First-principles data

With vdW-DF3-opt2, we obtain for Sc3SeS [No. 10] (on the lattice of In3SeS) a DOS within ~0.2 eV of E_F of 0.949 states/eV per atom.
With WC, we obtain for MgCaScIn [No. 216] a DOS within ~0.2 eV of E_F of 0.678 states/eV per atom and an average band velocity magnitude at E_F of 2.928 10⁵ m/s.
Calculations on In2Al2AsSb3 [No. 160] with GAM yield a formation energy of 0.18 eV atom⁻¹.
Calculations on Lu4PdPt3P4 [No. 42] with r2SCAN yield a formation energy of -1.39 eV atom⁻¹.
With GAM, we obtain for RbPN2 [No. 227] a static k value of 13.4.
With MACE-MPA-0 (machine-learned potential), we obtain for TaIrRhAl [R3m] a formation energy of -0.69 eV atom⁻¹.
With HSE06+BSE, we obtain for BaSnF6 [R-3m] a binding energy of the first direct exciton of 2.152 eV, an energy of the first bright exciton of 6.029 eV and a 589 nm refractive index with excitonic contributions included of 1.581.
Calculations on Ga2TaNbO8 [No. 3] with r2SCAN+D3(BJ) yield an average ε_∞ of 4.829 and a mean long-wavelength refractive index of 2.197.